Calculated properties

* (010) Sn₄Cu₃Au surface (C2/m), 4.2 Å film: DFT-r2SCAN (remark: doubtful: it includes the strain energy of another functional's geometry) surface energy σ 0.78 J m⁻²